Simulation summary

Task: estimate the PBEsol result for the (100) D022 titanium trialuminide surface [I4/mmm] (d<sub>slab</sub> = 7.6 Å).
Answer: E<sub>vac</sub> − E<sub>F</sub> 4.40 eV

Task: estimate the optB86b-vdW result for the (110) surface of Ti2TaAl3 [Pmmm] (6.9 Å film).
Answer: E<sub>vac</sub> − E<sub>F</sub> 4.56 eV

Q: What does PBE give for the (110) Eu<sub>2</sub>STe surface [P4/mmm] (d<sub>slab</sub> = 6.2 Å)?
A: The E<sub>vac</sub> − E<sub>F</sub> is 3.00 eV.

Q: What does PBEsol give for the (100) Mg<sub>2</sub>Hg surface [Pnma] (d<sub>slab</sub> = 9.2 Å)?
A: The E<sub>vac</sub> − E<sub>F</sub> is 3.58 eV.